hexagonal NbTe2 [P-6m2, no. 187] was studied in r²SCAN+rVV10 (remark: the magnetic order is undecided), where its largest atomic moment equals 0.62 μB, its magnetisation equals 0.06 T, its size of the spin polarisation at Fermi level equals 25 % and its lead of parallel spins over the best other order equals 0.0 meV per magnetic atom.

Within r²SCAN+rVV10, hexagonal VSe2 [P-6m2, no. 187] (remark: the magnetic order is undecided) is found to have a largest atomic moment of 1.05 μB, a magnetisation of 0.00 T and a lead of parallel spins over the best other order of -2 meV per magnetic atom.

Within r²SCAN+U, cubic CaVO2 [Fd-3m, no. 227] is found to have a largest atomic moment of 2.21 μB, a magnetisation of 0.00 T and a lead of parallel spins over the best other order of -148 meV per magnetic atom.

triclinic BaCrP2O7 [P-1, no. 2] was studied in r²SCAN+U, where its largest atomic moment equals 3.13 μB, its magnetisation equals 0.00 T and its lead of parallel spins over the best other order equals -1 meV per magnetic atom.

Within r²SCAN+U, CaNiSi2O6 clinopyroxene is found to have a largest atomic moment of 1.73 μB, a magnetisation of 0.00 T and a lead of parallel spins over the best other order of -2 meV per magnetic atom.

Within r²SCAN, tetragonal Ti4MnPd3 [P4/mmm, no. 123] (remark: the magnetic order is undecided) is found to have a largest atomic moment of 0.86 μB, a magnetisation of 0.00 T, a size of the spin polarisation at Fermi level of 0.00 % and a lead of parallel spins over the best other order of -1 meV per magnetic atom.

Within OFR2, V3Fe4Ga [R-3m] is found to have a largest atomic moment of 1.07 μB, a magnetisation of 0.00 T, a size of the spin polarisation at Fermi level of 0.00 % and a lead of parallel spins over the best other order of -5 meV per magnetic atom.

trigonal Ba2NiRuO6 [P-3m1, no. 164] was studied in r²SCAN, where its largest atomic moment equals 1.71 μB, its magnetisation equals 0.36 T, its size of the spin polarisation at Fermi level equals 100 % and its lead of parallel spins over the best other order equals 15 meV per magnetic atom.

Within r²SCAN, rhombohedral Th5C4 [R-3m, no. 166] (remark: the magnetic order is undecided) is found to have a largest atomic moment of 0.10 μB, a magnetisation of 0.04 T and a size of the spin polarisation at Fermi level of 37 %.

Within r²SCAN, monoclinic MnMo2S4 [C2/m, no. 12] is found to have a largest atomic moment of 4.15 μB, a magnetisation of 0.00 T and a lead of parallel spins over the best other order of -120 meV per magnetic atom.

Within r²SCAN, Ba3NiIr2O9 [P63/mmc] is found to have a largest atomic moment of 1.73 μB, a magnetisation of 0.34 T, a size of the spin polarisation at Fermi level of 100 % and a lead of parallel spins over the best other order of 17 meV per magnetic atom.

Within r²SCAN+rVV10, hexagonal Zr2ZnAl3 [P63/mmc, no. 194] (remark: the magnetic order is undecided) is found to have a largest atomic moment of 0.15 μB, a magnetisation of 0.05 T, a size of the spin polarisation at Fermi level of 11 % and a lead of parallel spins over the best other order of 0.0 meV per magnetic atom.

Within r²SCAN, tetragonal Co2ZnSi [P4/mmm, no. 123] is found to have a largest atomic moment of 0.62 μB, a magnetisation of 0.00 T, a size of the spin polarisation at Fermi level of 0.00 % and a lead of parallel spins over the best other order of -13 meV per magnetic atom.

Within r²SCAN+U, monoclinic Ba3SrY8Cu4O20 [Pm, no. 6] is found to have a largest atomic moment of 0.66 μB, a magnetisation of 0.00 T and a lead of parallel spins over the best other order of -5 meV per magnetic atom.

Within GGA-PBEsol, rhombohedral Nb2Co3Ga2 [R3m, no. 160] is found to have a largest atomic moment of 0.65 μB, a magnetisation of 0.12 T, a size of the spin polarisation at Fermi level of 100 % and a lead of parallel spins over the best other order of 13 meV per magnetic atom.

Within r²SCAN, orthorhombic Mn2FeSn3 [Cmmm, no. 65] is found to have a largest atomic moment of 3.32 μB, a magnetisation of 0.00 T, a size of the spin polarisation at Fermi level of 0.00 % and a lead of parallel spins over the best other order of -8 meV per magnetic atom.